Computed values

At the r2SCAN level, the (0001) surface of LaPdAs (P63/mmc) shows a γ_surf of 1.3 J m⁻².
At the r2SCAN level, the (010) surface of WMoTe4 (Cm) (remark: perhaps lowered by a distortion) shows a γ_surf of 0.7 J m⁻².
At the r2SCAN level, RbTaO3(10-11) (R3m, no. 160) (remark: may be polar) shows a γ_surf of 1.0 J m⁻².
At the r2SCAN level, the (211) surface of Pb2Re2O9 (I-4) (remark: perhaps lowered by a distortion) shows a γ_surf of 0.2 J m⁻².
According to r2SCAN, Lu3GaN(210) (Pm-3m, no. 221) has a γ_surf of 1.6 J m⁻².
At the r2SCAN level, SrPr3Te4(100) (Pm-3m, no. 221) shows a γ_surf of 0.4 J m⁻².
At the r2SCAN+rVV10 level, the (110) surface of KGaS2 (C2/c) shows a γ_surf of 0.5 J m⁻².
According to r2SCAN, Mg2CdAs2(001) (I41/acd, no. 142) has a γ_surf of 0.7 J m⁻².
At the r2SCAN level, hexagonal YAlO3(11-20) (P63/mmc, no. 194) shows a γ_surf of 1.1 J m⁻².
At the r2SCAN+rVV10 level, InPb3Bi(20-1) (Cm, no. 8) shows a γ_surf of 0.6 J m⁻².
According to r2SCAN, the (111) surface of ScMnPd2 (P4/mmm) has a γ_surf of 1.3 J m⁻².
At the r2SCAN+rVV10 level, the (110) surface of Ag2CdGeTe4 (I-4) shows a γ_surf of 0.5 J m⁻².
At the r2SCAN level, cubic SrNbO3(211) shows a γ_surf of 1.5 J m⁻².
According to PBEsol, Na3C6S(001) (Immm, no. 71) has a γ_surf of 0.3 J m⁻².
According to r2SCAN, PtGa(10-11) (P6/mmm, no. 191) has a γ_surf of 1.3 J m⁻².
According to r2SCAN+U, Lu2Ni2O7(111) (Fd-3m, no. 227) (NM calculation) (remark: may be polar) has a γ_surf of 1.6 J m⁻².
According to r2SCAN, Be2SnGeP4(100) (I-4, no. 82) has a γ_surf of 1.1 J m⁻².
According to r2SCAN, Ca6Ta7N14(3-1-24) (R-3, no. 148) has a γ_surf of 1.0 J m⁻².
At the r2SCAN+rVV10 level, cristobalite-like GeSe2(110) (I-42d, no. 122) shows a γ_surf of 0.5 J m⁻².
According to r2SCAN, PaFeSb(100) (F-43m, no. 216) has a γ_surf of 0.9 J m⁻².
According to r2SCAN, MgZnBr4(011) (P21/c, no. 14) has a γ_surf of 0.1 J m⁻².
According to r2SCAN+rVV10, InAl3As4(120) (Pmn21, no. 31) has a γ_surf of 0.8 J m⁻².
According to r2SCAN+rVV10, Bi2Sb(010) (Pmma, no. 51) has a γ_surf of 0.3 J m⁻².
According to r2SCAN+rVV10, Sc2OSe2(100) (C2/m, no. 12) has a γ_surf of 0.7 J m⁻².
According to r2SCAN, Hg3ZnS4(102) (I-42m, no. 121) has a γ_surf of 0.3 J m⁻².
According to r2SCAN, the (010) surface of MgAu2O4 (C2/c) has a γ_surf of 0.5 J m⁻².
According to r2SCAN, Co3RhSn3Ge3Te6(3-1-24) (R3, no. 146) (NM calculation) (remark: may be polar) has a γ_surf of 0.8 J m⁻².
According to r2SCAN, CsIrTaO6(101) (Imma, no. 74) (remark: may be polar) has a γ_surf of 0.9 J m⁻².
According to r2SCAN, AgVO3(010) (Fmmm, no. 69) has a γ_surf of 0.1 J m⁻².
At the r2SCAN level, MgHf2N3(130) (Immm, no. 71) shows a γ_surf of 1.5 J m⁻².
According to r2SCAN, PbHfO3(01-15) (R3c, no. 161) has a γ_surf of 1.2 J m⁻².
According to r2SCAN, Cs2GeH3(0001) (P3m1, no. 156) has a γ_surf of 0.1 J m⁻².